Simulation summary

NiCu (#221); revTPSS; DOS near E_F (about ±0.2 eV) 1.549 states/eV per atom; mean Fermi velocity ⟨v_F⟩ 1.910 10⁵ m/s; degree of spin polarisation around E_F -52.67 %; maximum local spin moment 0.202 μ_B
Mo4N3 (#12); HISS; DOS near E_F (about ±0.2 eV) 0.152 states/eV per atom
VF3Cl (#221); LAK (remark: doubtful: the run may have ended in a false, metastable or unconverged electronic or spin state); DOS near E_F (about ±0.2 eV) 1.687 states/eV per atom; degree of spin polarisation around E_F 12.97 %
Dy2CuGa (#123); LDA+U (remark: not the ground state); DOS near E_F (about ±0.2 eV) 0.856 states/eV per atom; mean Fermi velocity ⟨v_F⟩ 2.733 10⁵ m/s; degree of spin polarisation around E_F 11.62 %; maximum local spin moment 5.020 μ_B
Nb4Pt3Rh (#47); DFT (PBEsol); DOS near E_F (about ±0.2 eV) 0.625 states/eV per atom; isotropic shear modulus μ (Hill approximation) 126.2 GPa; VRH-averaged elastic modulus E 324.9 GPa; polycrystalline Poisson's ratio ν (Hill average) 0.287; longitudinal sound speed in the polycrystalline material 5.492 km/s; transverse acoustic velocity v_T in polycrystalline form 3.001 km/s
Nb2TiMo (P4/mmm), +0.5% uniaxial strain along [001]; v2-sregTM; DOS near E_F (about ±0.2 eV) 1.330 states/eV per atom; mean Fermi velocity ⟨v_F⟩ 3.833 10⁵ m/s
GeSe3 (#11); DFT-LDA; DOS near E_F (about ±0.2 eV) 0.170 states/eV per atom
NbTi2SSe5 (#156), (0001) in-plane biaxial strain of +2%; MS-PBEl; DOS near E_F (about ±0.2 eV) 0.425 states/eV per atom